{"formula": "otherwise clean 2×1-reconstructed Si(001) surface", "case": "reaction I* + H* → HI(g) (recombinative desorption) at neighbouring atoms of two dimers in one row (Si-I and Ge-H), in-plane supercell area of 2.36 nm²", "xc": "HSE06-D3(BJ)//r²SCAN+rVV10", "remark": "not checked against measurements; a state with two lone dangling bonds may have a lower, spin-polarized form", "energy of the separated products relative to the initial state [eV]": 2.51}
{"formula": "the aqueous cleavage of the Si-O bond of Si(OH)2F-OSi(OH)3 (a cluster model of SiO2) by H3PO4", "case": "6 further explicit waters, etchant at 1 mol/L, associative path", "xc": "PBE0-D3(BJ)/SMD//B3LYP-D4", "remark": "this method missed its lab check", "Gibbs free energy barrier at 25 °C (largest rise from the reactants or any preceding minimum) [kJ/mol]": 59.6, "common logarithm of the transition-state theory (TST) rate per bond per second in 1 molar etchant at 25 °C": 2.4}
{"formula": "oxygen interstitial near the heterointerface of an amorphous HfO2 film on amorphous InGaZnO4", "case": "distance to interface 2 = 5.5 Å, in a-HfO2, local coordination 2 Hf + 1 O at q = +2, 3 Hf at q = -2", "xc": "TASK", "remark": "one site in one model; one charge is only metastable; the glass itself may hold the carrier; the defect moves or rebonds away from this site; its depth differs with its charge; the same calculation in HSE06 missed its lab check", "ε(+1/0) − E_VBM, a-InGaZnO4 [eV]": 0.19}
{"formula": "clean Co(0001)", "case": "reacted ZnMe2 (split into CH3Zn (on Co) and CH3 (on Co)), surface coverage 1.19 nm⁻²", "xc": "r²SCAN on r²SCAN+rVV10 geometries", "remark": "other products may be lower", "Φ (with adsorbate) [eV]": 4.67}
{"formula": "clean Ru(0001)", "case": "band of the antisymmetric C-H stretch of CH3 bonded to C (2 modes per cell) at the reacting site before the step Et* + H* → C2H6 (earlier: C2H6 dissociates at a bond to H), in-plane cell area of 1.0 nm²", "xc": "rev-vdW-DF2", "remark": "not checked against measurements", "out-of-plane IR intensity per cell [km/mol]": 2.7}
{"formula": "missing O atom near the interface of amorphous La2O3 with amorphous SiO2", "case": "distance to interface 2 = 2.9 Å, in a-La2O3, La coordination number 4", "xc": "TASK", "remark": "one site in one model; shallow levels aren't counted; includes a wider rearrangement of the stack; a lower structure may be missing", "equilibrium trap charge state with E_F at E_v of a-La2O3 [e]": 2, "q at E_F = E_CBM of amorphous La2O3 [e]": 0.00}
{"formula": "amorphous phase of In-Ga-Zn-O with 1:4:1 cation stoichiometry", "case": "O atom (neighbours Ga at 1.85 Å (which has 4 O), Ga at 1.95 Å (5 O), In at 2.10 Å (5 O); 2.66 Å from the defect) at an O vacancy (charge 0; the missing O was bonded to 3 In and 1 Ga; nearest metals Ga at 1.6 Å, In at 1.8 Å, In at 2.6 Å, In at 2.7 Å and Ga at 3.2 Å), spectral broadening 1 eV, measured ZnO peak used as the energy calibration standard", "xc": "LAK with a full core hole on r²SCAN geometries", "remark": "not checked against measurements; a learned potential made the glass", "σ_peak (O K-edge absorption, 1st of 3 peaks) [Mb]": 1.01, "σ_peak (O K-edge, 2nd of 3 peaks) [Mb]": 0.65, "σ_peak (O K-edge XAS, peak 3 of 3) [Mb]": 0.60}
{"formula": "adsorbed Al(CH2CHCH2)I on Al-terminated Ni2Al3(10-11)", "xc": "rev-vdW-DF2", "remark": "some starts fell apart, so it may be short-lived", "q_Bader(ads) [e]": -1.63, "ΔΦ (after minus before adsorption) at one adsorbate per 1.21 nm² [eV]": 0.32, "highest harmonic vibrational frequency of the adsorbate [1/cm]": 3015}
{"formula": "vacancy-mediated diffusion of substitutional Ru paired with a vacancy on the Ni sublattice along the Σ3 (111)[1-10] symmetric tilt boundary of CsCl-type NiAl", "xc": "DFT-r2SCAN", "remark": "not checked against measurements", "E_segr vs the same defect in bulk NiAl (<0 = bound) [eV]": -0.35}
{"formula": "splitting of AlH(CH3)2* into AlH(CH3)* and CH3* on the aluminum-terminated (110) face of Al3Ti already carrying 8.6 adsorbed bromine atoms per square nanometer", "case": "in-plane cell area 1.4 nm²", "xc": "harmonic transition-state theory on RPBE//rev-vdW-DF2", "remark": "the surface itself rearranges; the layer rearranges into a lower form than its reference; an adsorbed state may be short-lived; the layer has a lower arrangement that the search missed; the barrier may be far too high, as the path may not begin at the reactant's lowest pose; counts from the reactant's rearranged layer; may include a further rebuilding of the surface; only an estimate, as no saddle converged", "base-10 logarithm of the forward reaction rate constant in s⁻¹ at 200 °C": -6.9, "base-10 logarithm of the forward reaction rate constant in s⁻¹ at 300 °C": -3.8, "base-10 logarithm of the forward reaction rate constant in s⁻¹ at 400 °C": -1.6}
{"formula": "2H-molybdenum ditelluride", "case": "iron-on-molybdenum substitution", "xc": "r²SCAN+rVV10 with HSE06 band edges", "remark": "less sure for a partly filled d or f shell; this method missed its lab check", "(+/0) thermodynamic transition level above the valence band edge [eV]": 0.40, "(+/0) thermodynamic transition level below the conduction band edge [eV]": 0.79, "(0/-) thermodynamic transition level above the valence band edge [eV]": 0.76, "(0/-) thermodynamic transition level below the conduction band edge [eV]": 0.43}
{"formula": "monoclinic zirconia", "sg": "P21/c", "case": "selenium-on-oxygen substitution, on O bonded to 3 Zr at 2.09 Å on average, magnetization 0 μB per cell at charge +8 and 1 μB per cell at charge +7", "xc": "DFT-r2SCAN", "remark": "it has rearranged away from the named sites; one charge is never the lowest (negative U); an unsure charge correction; from an extrapolated curve; such barriers missed their lab check, and real ones can be far lower", "Marcus barrier for electron capture in charge state +8 [eV]": 0.69}
{"formula": "hydroxylated α-Al2O3(1-102) with terminal and bridging OH densities of 4.1 and 4.1 nm⁻²", "case": "band of the O-H stretch of OH bonded to Al and Hf (the lower in wavenumber of 2 such; one mode per cell) at the reacting site after the step O-H* + HfCl4 → O-HfCl3* + HCl, in-plane cell area of 1.2 nm²", "xc": "rev-vdW-DF2", "remark": "not checked against measurements; the product may have lower forms", "out-of-plane IR intensity per cell [km/mol]": 0.8}
{"formula": "one C atom on free-standing graphene with a divacancy rebuilt as three pentagons and three heptagons", "xc": "r²SCAN+rVV10", "remark": "bonds of the sheet break open; may not be converged; only between two bound sites, not for getting free; leaving the opening costs more; changing places with one of the sheet's atoms may be far easier", "ΔZPE of the barrier for passing through the sheet, from the landing site [eV]": -0.01}
{"formula": "Hf0.5Zr0.5O2/SiO2 (IL)/Si(001)", "case": "O vacancy (charge 0; 0.1 Å into the amorphous SiO2 from the SiO2/Hf0.5Zr0.5O2 interface nearest the channel's lower face; nearest its centre are Hf at 1.9 Å, Zr at 2.0 Å and O at 2.3 Å) in a stack", "xc": "PBEsol on HSE06 geometries", "remark": "atoms' shifts narrowly missed their lab check; one small model of the interface", "initial-state Si 2p XPS shift produced by the defect at a single atomic site 3.7 Å from its center [eV]": 0.05, "initial-state Hf 4f XPS shift produced by the defect at a single atomic site 3.8 Å from its center [eV]": 0.03, "initial-state O 1s XPS shift produced by the defect at a single atomic site 3.8 Å from its center [eV]": -0.21}
{"formula": "clean Pt(111)", "case": "ordered monolayer of the carboxylic acid C11H5F17O2 (R-COOH → RCOO* + ½ H2, R = 1H,1H,2H,2H-perfluorodecyl), 2.5 molecules/nm², 1 per cell", "xc": "BEEF-vdW on rev-vdW-DF2 geometries", "remark": "this kind of calculation missed its lab check; such changes were mostly too negative", "ΔΦ [eV]": 0.15}
{"formula": "a Si dangling bond (backed by two Si and one O) with Sb in place of the Si near the interface of La-doped HfO2/SiO2 on Si(001)", "case": "0.4 Å into the Si from interface 4, the lower (001) face of Si against SiO2", "xc": "DFT-HSE06", "remark": "one site in one model; not checked against measurements", "passivation reaction energy (negative if exothermic) exchanging atoms with rhombohedral Sb and Si (Fermi level at mid-gap of Si) [eV]": -0.16}
{"formula": "acid dissociation [Au(C3H3O4)(OH)(H2O)2]⁺(aq) ⇌ [Au(C3H2O4)(OH)(H2O)](aq) + H2O + H⁺(aq)", "case": "ligand, in any protonation state: malonate", "xc": "ωB97M-V/SMD//B3LYP-D4 with 12 explicit outer waters", "remark": "this method missed its lab check; the method's mean absolute error on like measurements is 1.6 log units", "−log K_a at 25 °C": 1.2, "standard Gibbs free energy of reaction at 25 °C [kJ/mol]": 6.6}
{"formula": "fragmentation of an isolated Cr(CO)4(N2) molecule into Cr(CO)3(N2)⁻ and CO upon electron attachment", "xc": "B2GP-PLYP-D3(BJ)//ωB97X-D3(BJ)", "remark": "not checked against measurements; the double hybrid and the other functionals disagree; spin-contaminated", "thermochemical threshold at 0 K [eV]": 1.31}
{"formula": "one adsorbed magnesium atom at a step with a triangular microfacet (B type) on the (111) surface of silver", "xc": "transition-state theory on r²SCAN+rVV10", "remark": "this method missed its lab check on barriers; the prefactor is assumed, and may be tenfold off; only a scale, as the barrier is under 3 kT", "rate constant k(250 °C) per path for descent of the step by the exchange mechanism [s⁻¹]": 1.5e+11, "rate constant k(400 °C) per path for descent of the step by the exchange mechanism [s⁻¹]": 2.7e+11}
{"formula": "the reaction SiHBr2* → SiBr2* + H* on Mo/Si-terminated tetragonal MoSi2(110)", "xc": "r²SCAN+rVV10//rev-vdW-DF2", "remark": "not checked against measurements", "ΔE_rxn (species adsorbed separately) [eV]": 0.05}
{"formula": "AlAs:Si (F-43m, [Si] = 1.4×10²¹ cm⁻³, 6.25% of the Al sublattice)", "case": "regularly spaced neutral dopants, constrained to the pristine r2SCAN cell, no SO coupling", "xc": "DFT-r2SCAN", "remark": "the same calculation in HSE06 missed its lab check", "computed change in the gap between the host-like VBM and CBM on doping [eV]": -0.034}
{"formula": "rock-salt PbSe", "sg": "Fm-3m", "case": "interstitial Cr", "xc": "DD-RSH-CAM", "remark": "a lower state may be missing; spin-orbit coupling matters here, and is left out; less sure for a partly filled d or f shell; a charge may not be stable; this method missed its lab check", "(2+/+) thermodynamic transition level above the valence band edge [eV]": 0.24, "(2+/+) thermodynamic transition level below the conduction band edge [eV]": 0.29}
{"formula": "gaseous SiF4(thf)", "case": "name: tetrafluoro(tetrahydrofuran)silicon", "xc": "G0W0@ωB97X-D3(BJ)//ωB97X-D3(BJ)", "E_B of occupied level 13 (numbered from the HOMO, degenerate levels grouped) [eV]": 17.1, "E_B of occupied level 14 (numbered from the HOMO, degenerate levels grouped) [eV]": 17.9, "E_B of occupied level 15 (numbered from the HOMO, degenerate levels grouped) [eV]": 18.2, "E_B of occupied level 16 (numbered from the HOMO, degenerate levels grouped) [eV]": 18.5}